Computed values

Calculations on the aqueous cleavage of the B-N bond of B(OH)2-NHBH2 (a cluster model of boron nitride) by F⁻ (associative attack at 1 molar etchant, with 3 more water molecules included explicitly) with DLPNO-CCSD(T)/CBS//B3LYP-D4 plus ωB97M-V/SMD solvation (remark: this method missed its lab check; the change with temperature is unreliable) yield a log10 of the Eyring rate constant per bond (s⁻¹) at 80 °C and 1 M etchant of -6.4.
Calculations on the aqueous oxidation of the Si-Si bond of SiH-Si under the dimer of a nine-atom cage cut from Si(100) and capped with H (a cluster model of silicon) by HO2⁻ (3 additional explicit water molecules, 1 M etchant, stepwise oxidation) with PBE0-D3(BJ)/SMD//B3LYP-D4 (remark: this method missed its lab check; the change with temperature is unreliable) yield a log10 of the Eyring rate constant per bond (s⁻¹) at 80 °C and 1 M etchant of 5.9.
Calculations on the aqueous Ge(OH)2F-OGe(OH)3 + HF reaction (Ge–O cleavage, GeO2 cluster model) (associative attack at 1 molar etchant, with 3 more water molecules included explicitly) with r2SCAN-D4/SMD//B3LYP-D4 (remark: this method missed its lab check; the change with temperature is unreliable) yield a log10 of the Eyring rate constant per bond (s⁻¹) at 80 °C and 1 M etchant of 9.7.
With LC-ωPBE-D3(BJ)/SMD//B3LYP-D4, we obtain for the aqueous cleavage of the Si-O bond of Si(CH2NH2)(OH)2-OSiH3 (a cluster model of a low-k film or a silane's monolayer) by water (3 further explicit waters, in pure water, associative path) (remark: this method missed its lab check; the change with temperature is unreliable) a base-10 logarithm of the per-bond Eyring rate (s⁻¹) in neat water at 80 °C of 4.7 and a base-10 logarithm of the per-bond Eyring rate (s⁻¹) in neat water at 160 °C of 6.1.
With PBE0-D3(BJ)/SMD//B3LYP-D4, we obtain for the reaction of the F⁻ ion with SiH(SiH3)2-H (a cluster model of Si) in water that breaks the Si-H bond (associative attack at 1 molar etchant, with 4 more water molecules included explicitly) (remark: this method missed its lab check; the change with temperature is unreliable) a log10 of the Eyring rate constant per bond (s⁻¹) at 80 °C and 1 M etchant of -4.1.
Calculations on the aqueous wet-etch step in which two HF together break the Mo-O bond of the MoO3 model MoO2(OH)-OMoO2OH (1 M pre-complexed etchant, +3 explicit H2O, new metal-ligand bond forms first) with ωB97M-V/C-PCM//B3LYP-D4 (remark: this method missed its lab check; the change with temperature is unreliable; the metal has fewer neighbors than in many solids, so may react far more easily than its film; the metal may hold too few waters; ωB97M-V's barriers on metals are below measured ones; forms with a further bridge, which can be much lower, were left out) yield a per-bond log10 TST rate (rate in s⁻¹) for 1 M preassociated etchant at T = 80 °C of 4.6.
Calculations on the aqueous cleavage of the Si-N bond of Si(NH2)F2-N(SiH3)2 (a cluster model of silicon nitride) by HF with H3O⁺ (3 further explicit waters, etchant at 1 mol/L, its parts already together, associative path) with PBE0-D3(BJ)/SMD//B3LYP-D4 (remark: this method missed its lab check; the change with temperature is unreliable; probably overstates the barrier, as another protonated group would leave first; ωB97M-V's Si-N barriers are far below those from measured etch rates) yield a per-bond log10 TST rate (rate in s⁻¹) for 1 M preassociated etchant at T = 80 °C of 8.2.
Calculations on the aqueous Si(OH)3-OSi(OH)F2 + HF reaction (Si–O cleavage, SiO2 cluster model) (associative attack at 1 molar etchant, with 3 more water molecules included explicitly) with r2SCAN-D4/SMD//B3LYP-D4 (remark: this method missed its lab check; the change with temperature is unreliable) yield a log10 of the Eyring rate constant per bond (s⁻¹) at 80 °C and 1 M etchant of 7.0.
Calculations on the aqueous cleavage of the Ge-Si bond of Ge(OSiH3)(SiH3)2-SiH3 (a cluster model of SiGe under its native oxide) by HF (explicit solvation by 3 extra waters, 1 molar etchant, direct channel, not via an adduct) with r2SCAN-D4/SMD//B3LYP-D4 (remark: this method missed its lab check; the change with temperature is unreliable; ωB97M-V's barriers for Ge and SiGe are far above those from measured etch rates) yield a log10 of the Eyring rate constant per bond (s⁻¹) at 80 °C and 1 M etchant of -10.8.
Calculations on H3O⁺-assisted cleavage of the Si–O bond by HF in water for the Si(OSiH3)(OH)F-OSiH3 cluster model of SiO2 (3 additional explicit water molecules, 1 M preassociated etchant, associative pathway) with PBE0-D3(BJ)/SMD//B3LYP-D4 (remark: this method missed its lab check; the change with temperature is unreliable) yield a per-bond log10 TST rate (rate in s⁻¹) for 1 M preassociated etchant at T = 80 °C of 2.3.
With PBE0-D3(BJ)/SMD//B3LYP-D4, we obtain for aqueous-phase rupture of the Si–O linkage by H2O in titanium silicate modeled as the cluster Si(OH)3-OTi(OH)3 (pure water, 3 explicit water molecules added, via the associative pathway) (remark: this method missed its lab check; the change with temperature is unreliable; the metal has fewer neighbors than in many solids, so may react far more easily than its film; the metal may hold too few waters; forms with a further bridge, which can be much lower, were left out) a base-10 logarithm of the per-bond Eyring rate (s⁻¹) in neat water at 80 °C of 0.6 and a base-10 logarithm of the per-bond Eyring rate (s⁻¹) in neat water at 160 °C of 1.1.
With DLPNO-CCSD(T)/CBS//B3LYP-D4 plus ωB97M-V/SMD solvation, we obtain for the Si-O hydrolysis step in acidic wet etching of SiO2 (modeled by the SiF3-OSi(OH)3 cluster) with aqueous H3O⁺ (associative attack at 1 molar etchant, with 3 more water molecules included explicitly) (remark: this method missed its lab check; the change with temperature is unreliable; probably too high, as the hydronium must stay beside the bond) a log10 of the Eyring rate constant per bond (s⁻¹) at 80 °C and 1 M etchant of -1.4 and a log10 of the Eyring rate constant per bond (s⁻¹) at 160 °C and 1 M etchant of -0.9.